Computed values

* copper (111) surface, bare before adsorption, with 9.1 × 10¹⁴ Cl atoms/cm² adsorbed, 0.66 nm² surface cell: r2SCAN+rVV10 (remark: from a provisional projection) back-bond strength as mean ICOHP before modification, Cu–Cu bonds that stay intact at surface Cu bonding to 1 added Cl -0.86 eV, avg. ICOHP (Cu–Cu back bonds, intact), after modification, surface Cu bound to 1 added Cl -0.83 eV